First-principles data

Formula, Symmetry, System, Method, Formation enthalpy [eV atom⁻¹], experimental value
barium iridium hydride BaIrH7, Imm2, -, r2SCAN meta-GGA, -0.44, -
barium bromide BaBr6, I4/mcm, -, r2SCAN meta-GGA, -1.05, -
palladium phosphide Pd15P2, R-3, -, r2SCAN meta-GGA, -0.27, -
LuCo2Be3, P6/mmm, -, r2SCAN meta-GGA, -0.18, -
RbCrF3, Pm-3m, -, r2SCAN meta-GGA, -2.86, -
pyrite FeS2, Pa-3, -, r2SCAN meta-GGA, -0.51, "formation enthalpy -178.2 kJ/mol (pyrite, 298.15 K)"
potassium scandium sulfide K3Sc4S8, R-3m, -, r2SCAN meta-GGA, -1.94, -
lithium lutetium telluride LiLuTe2, P-42_1m, -, r2SCAN+rVV10, -1.41, -
BaSO4, Fm-3m, -, HSE06 hybrid DFT, -2.06, "BaSO4 (barite, Pnma): formation enthalpy -1473 kJ/mol (298 K)"
chalcopyrite AgAlS2, I-42d, -, r2SCAN+rVV10, -0.90, -
Rb2PdI5, C2/m, -, r2SCAN meta-GGA, -0.98, -
potassium uranium oxide K3U4O13, Cmcm, -, r2SCAN+U, -2.98, -
dysprosium iridium boride DyIr4B4, P4_2/n, -, DFT (PBE), -0.56, -
perovskite CsCaH3, -, -, r2SCANh, -0.52, -
ilmenite-type MnGeO3, R-3, -, r2SCAN+rVV10, -1.95, -
La-Au-Ga compound LaAuGa2, Cmcm, -, r2SCAN+rVV10, -0.79, -
CO, P2_13, -, r2SCAN+rVV10, -0.35, -
lithium silver iodide Li4AgI5, I-4, -, DFT (PBE), -1.05, -
titanium tungsten carbide TiWC2, R-3m, -, DFT (PBE), -0.42, -
Cs6AuSbPo, Imm2, -, r2SCAN+rVV10, -0.64, -
sodium nickel fluoride Na3Ni4F18, R3, -, r2SCAN+U, -1.96, -
lithium copper hafnium sulfide LiCu3HfS4, P-43m, -, DFT (PBE), -0.83, -
thallium tungsten oxide Tl4WO5, Cc, -, r2SCAN meta-GGA, -1.41, -
Mn-Pd-Pt compound Mn2PdPt2, I4mm, -, DFT (PBE), -0.37, -
KBiTi2O6, P4/mmm, -, r2SCAN+U, -2.62, -
LuFe2CP, Cmcm, -, r2SCAN meta-GGA, -0.59, -
NaTm(SO4)2, P2_1/m, -, r2SCAN meta-GGA, -2.25, -
Na-Pd-Pb compound Na5Pd6Pb3, Cm, -, r2SCAN meta-GGA, -0.26, -
strontium calcium copper sulfide SrCaCu4S4, P2/m, -, r2SCAN+rVV10, -1.10, -
yttrium copper selenide YCu3Se3, R-3, -, HSE06 hybrid DFT, -0.96, -
titanium cobalt boride Ti3Co5B2, P4/mbm, no spin, r2SCAN meta-GGA, -0.47, -
Mg-Rh-Pt compound Mg5Rh2Pt, P4/mmm, -, r2SCAN meta-GGA, -0.53, -